Calculated properties

Compound  Space group  Method  Conduction-band effective mass [m_e]
Sn5S8Se2  P3m1  LDA  0.33